DFT results

Within DFT-r2SCAN, Ti2Nb3MoSi2 (space group C2) is found to have an average nearest-neighbor distance around Nb (CN = 14) of 2.916 Å and an average nearest-neighbor distance around Ti (CN = 14) of 2.919 Å.